DFT results

At the HSE06 level, UB4O8 [C2/c, no. 15] (remark: the magnetic order is undecided) shows a maximum local magnetic moment of 1.72 μB, a volume magnetization μ0M of 0.00 T and an energy gain of the FM state over the most stable alternative spin configuration of -1 meV per magnetic atom. According to r²SCAN, Ta2PtS6 [P-3m1, no. 164] (remark: the magnetic order is undecided) has a maximum local magnetic moment of 0.34 μB, a volume magnetization μ0M of 0.09 T, an abs(P(EF)) of 68 % and an energy gain of the FM state over the most stable alternative spin configuration of 0.0 meV per magnetic atom. According to r²SCAN, Mg2Ni9O13 [Cm, no. 8] (remark: the magnetic order is undecided) has a maximum local magnetic moment of 1.63 μB, a volume magnetization μ0M of 0.00 T, an abs(P(EF)) of 56 % and an energy gain of the FM state over the most stable alternative spin configuration of -42 meV per magnetic atom. At the r²SCAN level, TiCoGe2 [Pbam, no. 55] (remark: the magnetic order is undecided) shows a maximum local magnetic moment of 0.34 μB, a volume magnetization μ0M of 0.00 T, an abs(P(EF)) of 0.00 % and an energy gain of the FM state over the most stable alternative spin configuration of -1 meV per magnetic atom. At the r²SCAN+rVV10 level, Ra5PS3 [Cm, no. 8] shows a maximum local magnetic moment of 0.04 μB, a volume magnetization μ0M of 0.00 T and an abs(P(EF)) of 0.00 %. According to HSE06, Ir2SiO6 [Cmmm, no. 65] has a maximum local magnetic moment of 0.39 μB and a volume magnetization μ0M of 0.13 T. At the r²SCAN level, Sc6HfNb5O24 [P-1, no. 2] (remark: the magnetic order is undecided) shows a maximum local magnetic moment of 0.39 μB, a volume magnetization μ0M of 0.03 T and an energy gain of the FM state over the most stable alternative spin configuration of 4 meV per magnetic atom. At the r²SCAN+rVV10 level, 2H-TaS2 (remark: the magnetic order is undecided) shows a maximum local magnetic moment of 0.30 μB, a volume magnetization μ0M of 0.13 T, an abs(P(EF)) of 46 % and an energy gain of the FM state over the most stable alternative spin configuration of 2 meV per magnetic atom. According to r²SCAN+U+rVV10, YWMoO6 [Pna2_1, no. 33] has a maximum local magnetic moment of 1.65 μB, a volume magnetization μ0M of 0.00 T and an energy gain of the FM state over the most stable alternative spin configuration of -2.8 meV per magnetic atom. At the r²SCAN level, Sc2Cr2C3 [C2/m, no. 12] (remark: the magnetic order is undecided) shows a maximum local magnetic moment of 0.41 μB, a volume magnetization μ0M of 0.00 T, an abs(P(EF)) of 0.00 % and an energy gain of the FM state over the most stable alternative spin configuration of 0.0 meV per magnetic atom. According to r²SCAN, CsTi3O6 [Cmcm, no. 63] (remark: the magnetic order is undecided) has a maximum local magnetic moment of 0.38 μB, a volume magnetization μ0M of 0.07 T and an energy gain of the FM state over the most stable alternative spin configuration of 0.0 meV per magnetic atom. At the r²SCAN level, Ni3Pd2 [R-3m, no. 166] (remark: the magnetic order is undecided) shows a maximum local magnetic moment of 1.01 μB, a volume magnetization μ0M of 0.00 T, an abs(P(EF)) of 0.00 % and an energy gain of the FM state over the most stable alternative spin configuration of -1 meV per magnetic atom. According to r²SCAN+U, Mg4TiO5 [C2/m, no. 12] has a maximum local magnetic moment of 1.31 μB, a volume magnetization μ0M of 0.00 T and an energy gain of the FM state over the most stable alternative spin configuration of -36.5 meV per magnetic atom. According to r²SCAN, Rb2NpO4 [I4/mmm] has a maximum local magnetic moment of 0.94 μB, a volume magnetization μ0M of 0.00 T and an energy gain of the FM state over the most stable alternative spin configuration of -13 meV per magnetic atom. According to r²SCAN, eta-carbide-type Ti4Ir2O (remark: the magnetic order is undecided) has a maximum local magnetic moment of 0.11 μB, a volume magnetization μ0M of 0.08 T, an abs(P(EF)) of 26 % and an energy gain of the FM state over the most stable alternative spin configuration of 2 meV per magnetic atom. According to r²SCAN+rVV10, BaSn30MoSe32 [P1, no. 1] has a maximum local magnetic moment of 2.55 μB, a volume magnetization μ0M of 0.00 T and an energy gain of the FM state over the most stable alternative spin configuration of -6 meV per magnetic atom.